First-principles data

Cu2ZnSiSe2Te2 in Fmm2, +2% axial strain in the [001] direction
functional: HSE
volume: 24.3 Å³/atom

Pb2CdSn2S5 in R-3m, -0.75% biaxial strain in the (0001) plane
functional: WC
energy relative to the unstrained cell: 0.783 meV/atom
mean in-plane stress, positive in tension: -0.686 GPa

Cd3AsClI2 in Pm
functional: GGA-PBEsol
mean electron mass: 0.14 m_e

AlGa3SiO8 in Cm
functional: HSE
calculated band gap: 4.97 eV

CsKNa2Te2 in P4mm
functional: r²SCAN
calculated band gap: 2.46 eV

ordered BeS0.2Te0.8 in Imm2
functional: HSE12s
volume: 20.5 Å³/atom

HgMoO4 in C2/c, +2.4% strain along the [100] axis, no transverse cell relaxation
functional: r²SCAN0
calculated smallest direct gap: 4.683 eV

YScAsTe in R3m
functional: LAK
density of states within about 0.2 eV of the Fermi level: 0.541 states/eV per atom
mean Fermi velocity: 3.523 10⁵ m/s

TaCoCuAl in Pmm2
functional: HSE
remark: doubtful: it includes the strain energy of another functional's geometry
energy of formation: 0.13 eV/atom

NbIr in Cmmm
functional: TASK
density of states within about 0.2 eV of the Fermi level: 0.721 states/eV per atom
mean Fermi velocity: 4.753 10⁵ m/s

SrRhCl6 in R-3m
functional: PBEsol+DMFT
largest lasting moment of a d shell in the paramagnet: 0.752 μB
largest instantaneous moment of a d shell: 1.416 μB

PbZn4Te2Se3 in Cm, cell parameters taken from PbCd4Te2Se3
functional: HSE
calculated band gap: 1.83 eV

YTaB4 in P6/mmm
functional: HSE
remark: doubtful: it includes the strain energy of another functional's geometry
energy of formation: -0.82 eV/atom

ordered GaP0.75As0.25 in P3m1, biaxially strained by -1% in the (11-20) plane
functional: GGA-PBEsol
remark: doubtful
mean electronic relative permittivity: 10.84
long-wavelength refractive index (mean over directions): 3.292

YAgS2 in P2/m
functional: LDA
volume: 21.6 Å³/atom

PdCuGa2 in Fm-3m
functional: r²SCAN
volume: 14.0 Å³/atom